DFT results

One H2 molecule in densified amorphous SiO2 (at one cell's bottleneck, in a ring of 8 Si and 8 O atoms, centred 1.92 Å from the nearest atom of the undisturbed glass, closest contact H to O 2.18 Å, at the transition state) was studied in r2SCAN+rVV10 (remark: the glass is a bond-switching model), where its harmonic wavenumber of the guest with the glass held still (highest mode) equals 4480 cm-1, its harmonic wavenumber of the guest with the glass held still (2nd highest mode) equals 850 cm-1, its harmonic wavenumber of the guest with the glass held still (3rd highest mode) equals 640 cm-1, its harmonic wavenumber of the guest with the glass held still (4th highest mode) equals 490 cm-1 and its harmonic wavenumber of the guest with the glass held still (5th highest mode) equals 190 cm-1.